Computed values

Compound & Space group & Functional & Crystallographic density Dx [g/cm3] & Energy relative to competing phases [meV atom⁻¹] & E_coh [eV/atom] & DOS(EF) [per eV per atom] \\
\hline
Y6C2N & C2/m & r2SCAN+rVV10 & 4.76 & 21 & 5.86 & 0.54 \\